DFT results

We ran HSE06 on the H_i–Y_Al center in corundum (Al2O3) (charge 0, spin 1/2, about C1 symmetry, nucleus: O with 3 Al at 1.83 to 1.96 Å, 1 H at 2.00 Å and 1 Y at 2.07 Å, 2.0 Å from the atom with the most spin) (remark: this charge is never the stable one) and found that its ¹⁷O principal hyperfine coupling constant (smallest in magnitude) is -38.8 MHz, its intermediate-magnitude principal value of the ¹⁷O hyperfine tensor is -38.9 MHz, its largest-magnitude principal value of the ¹⁷O hyperfine tensor is -63.8 MHz and its core-polarization contribution to the ¹⁷O isotropic hyperfine coupling constant is 5.78 MHz.